Relaxed structures from a DFT study of vanadium (V, which isn't a vacancy) on Si's site next to interstitial H in SiC (P63mc); 4H polytype, on the Si site with 4 C at 1.88 to 1.89 Å

They can include metastable forms, forms that only their symmetry keeps from distorting, and reference structures, such as a clean host or a free molecule. Many lattices were held, and may come from another functional. Learned potentials proposed many of the starting structures, and made any amorphous part.

A supercell with the defect (80 C, 1 H, 79 Si and 1 V atoms, charge +2), relaxed in r2SCAN:
161
Lattice="-6.1558 10.6622 0 7.6948 -2.6655 -10.0772 -12.3116 -5.3311 0" pbc="T T T"
Si -6.155 -5.33 -10.073
Si -0.034 -5.348 -10.069
Si -7.692 -2.655 -10.072
Si -4.625 -2.667 -10.073
Si -1.571 -2.687 -10.069
Si 4.651 -2.685 -10.065
Si -9.229 0.001 -10.073
Si -6.154 0.001 -10.074
Si -3.079 0 -10.072
Si 0.007 0.039 -10.067
Si 3.078 0.039 -10.066
Si -10.764 2.662 -10.074
Si -7.697 2.658 -10.072
Si -4.616 2.663 -10.071
Si -1.532 2.669 -10.073
Si -3.041 5.316 -10.066
Si 0.014 5.327 -10.075
H 1.549 -2.659 -9.11
C -6.156 -5.331 -8.188
C -3.077 -5.33 -8.193
C -7.693 -2.662 -8.182
C -4.616 -2.663 -8.183
C -1.532 -2.665 -8.194
C 4.614 -2.664 -8.19
C -9.231 0 -8.182
C -6.154 0.001 -8.181
C -3.077 -0.001 -8.183
C 0.004 -0.003 -8.191
C 3.078 -0.004 -8.19
C -10.771 2.667 -8.189
C -7.692 2.665 -8.182
C -4.617 2.667 -8.182
C -1.538 2.667 -8.19
C 1.538 2.665 -8.192
C -6.151 5.337 -8.193
C -3.079 5.337 -8.191
C 0 5.333 -8.19
C 1.542 -2.664 -8.02
Si -4.617 -6.22 -7.558
Si -6.156 -3.556 -7.56
Si -3.079 -3.556 -7.563
Si -7.692 -0.885 -7.557
Si -4.619 -0.887 -7.558
Si -1.537 -0.888 -7.56
Si 4.621 -0.887 -7.554
Si -9.236 1.778 -7.559
Si -6.155 1.775 -7.557
Si -3.075 1.779 -7.56
Si -0.001 1.782 -7.558
Si 3.077 1.782 -7.562
Si -7.698 4.442 -7.563
Si -4.616 4.445 -7.559
Si -1.535 4.441 -7.557
Si 1.537 4.442 -7.561
Si 0.006 7.108 -7.556
Si -0.02 -3.565 -7.524
Si 1.541 -0.862 -7.521
Si -3.053 7.098 -7.52
C -7.696 -6.22 -5.661
C -9.239 -3.558 -5.669
C -6.155 -3.556 -5.665
C -3.07 -3.553 -5.671
C -10.78 -0.892 -5.669
C -1.531 -0.892 -5.668
C -12.312 1.779 -5.663
C -9.236 1.779 -5.665
C -3.076 1.779 -5.666
C -0.003 1.776 -5.665
C -10.771 4.444 -5.663
C -1.542 4.444 -5.664
C -7.691 4.45 -5.671
C -4.616 4.452 -5.668
C -7.693 -0.886 -5.641
C -4.618 -0.886 -5.642
C 1.54 -0.88 -5.642
C -6.155 1.776 -5.641
C -6.16 7.106 -5.644
C -3.069 7.107 -5.641
Si -7.702 -2.68 -5.062
Si -4.608 -2.678 -5.063
Si -9.252 0 -5.062
Si -6.155 0.001 -5.059
Si -3.06 0.001 -5.062
Si -7.703 2.68 -5.063
Si -4.607 2.681 -5.061
Si -9.231 -5.332 -5.031
Si -6.155 -5.335 -5.04
Si -1.536 -2.666 -5.035
Si 0.002 0.004 -5.032
Si -13.845 2.668 -5.028
Si -10.776 2.668 -5.041
Si -1.536 2.669 -5.041
Si 1.535 2.663 -5.043
Si -9.233 5.332 -5.046
Si -6.154 5.333 -5.035
Si -3.073 5.333 -5.031
Si -0.004 5.333 -5.042
Si -4.614 7.998 -5.027
C -10.776 -2.669 -3.153
C -7.72 -2.689 -3.173
C -4.591 -2.686 -3.173
C -12.32 -0.001 -3.153
C -9.266 -0.011 -3.173
C -3.045 -0.01 -3.172
C -7.699 2.697 -3.173
C -4.608 2.699 -3.172
C -9.229 5.334 -3.156
C -9.234 -5.337 -3.146
C 0.007 -0.002 -3.147
C -13.847 2.668 -3.142
C -10.773 2.667 -3.149
C -1.537 2.666 -3.15
C -12.31 5.329 -3.148
C -6.154 5.333 -3.149
C -3.076 5.336 -3.146
C -7.69 7.997 -3.149
C -4.615 7.995 -3.144
C -6.156 0 -3.016
Si -6.155 -1.921 -2.591
Si -7.819 0.959 -2.592
Si -4.49 0.961 -2.589
Si -7.701 -4.469 -2.515
Si -10.768 -4.447 -2.516
Si -12.312 -1.776 -2.518
Si -9.248 -1.787 -2.526
Si -3.061 -1.785 -2.523
Si -13.851 0.893 -2.515
Si -10.799 0.893 -2.519
Si -1.511 0.893 -2.516
Si -15.388 3.55 -2.513
Si -12.312 3.553 -2.513
Si -9.248 3.57 -2.52
Si -6.153 3.57 -2.523
Si -3.059 3.574 -2.515
Si -10.765 6.198 -2.519
Si -7.691 6.221 -2.518
Si -4.613 6.223 -2.514
Si -6.149 8.884 -2.514
V -6.155 -0.002 -0.958
C -6.154 -1.872 -0.676
C -7.773 0.936 -0.677
C -4.535 0.935 -0.674
C -10.769 -4.445 -0.623
C -12.314 -1.777 -0.624
C -9.238 -1.781 -0.633
C -13.849 0.891 -0.621
C -10.779 0.886 -0.625
C -1.53 0.888 -0.624
C -15.386 3.553 -0.619
C -12.308 3.555 -0.618
C -9.234 3.559 -0.625
C -6.153 3.56 -0.631
C -3.074 3.563 -0.622
C -13.852 6.213 -0.622
C -10.767 6.215 -0.625
C -7.692 6.22 -0.626
C -4.613 6.222 -0.621
C -9.227 8.884 -0.63
C -6.15 8.885 -0.621
Si -10.784 -2.673 -0.001
Si -6.152 5.344 0
